We ran r2SCAN+rVV10 on Ba2AgSb3 (space group Fmmm) and found that its DOS(EF) (with SOC) is 0.30 per eV per atom.

We ran r2SCAN+rVV10 on Sr4InBi8 (space group Pmm2) and found that its DOS(EF) (with SOC) is 0.38 per eV per atom.

When Hf2Zr2N3 (space group C2/m) is calculated with r²SCAN, the DOS(EF) (with SOC) is 0.35 per eV per atom and the SOC-corrected cohesive energy is 7.05 eV/atom.

We ran r²SCAN on Sc5TiPt6 (space group Immm) and found that its DOS(EF) (with SOC) is 0.66 per eV per atom and its SOC-corrected cohesive energy is 5.83 eV/atom.

When Rh2TaIn (space group P4/mmm) is calculated with r²SCAN, the DOS(EF) (with SOC) is 0.57 per eV per atom.

When Au8In2Ge (space group Immm) is calculated with r²SCAN, the DOS(EF) (with SOC) is 0.35 per eV per atom.

When HgBiAs (space group Cmcm) is calculated with r2SCAN+rVV10, the DOS(EF) (with SOC) is 0.36 per eV per atom.

When La2IrPd3Sb4 (space group P-4m2) is calculated with r²SCAN, the DOS(EF) (with SOC) is 0.46 per eV per atom.

When YIrZn (space group P-62m) is calculated with r²SCAN, the DOS(EF) (with SOC) is 0.46 per eV per atom and the SOC-corrected cohesive energy is 4.69 eV/atom.

We ran r²SCAN on Ba4AuZn3 (space group Pmm2) and found that its DOS(EF) (with SOC) is 0.89 per eV per atom.

When La2ZnSnBi3 (space group P-4m2) is calculated with r2SCAN+rVV10, the DOS(EF) (with SOC) is 0.35 per eV per atom.

We ran r²SCAN on YSc2CBi (space group P4/mmm) and found that its DOS(EF) (with SOC) is 0.66 per eV per atom.

We ran r2SCAN+rVV10 on Na6TlSb4 (space group C2/c) and found that its DOS(EF) (with SOC) is 0.06 per eV per atom.

We ran r²SCAN on Sr2Cu4SbAs3 (space group P-4m2) and found that its DOS(EF) (with SOC) is 0.29 per eV per atom.

When Ni3AuN (space group Cmmm) is calculated with r²SCAN, the DOS(EF) (with SOC) is 0.68 per eV per atom.

We ran r2SCAN+rVV10 on BaSn3Sb4 (space group Pnma) and found that its DOS(EF) (with SOC) is 0.03 per eV per atom.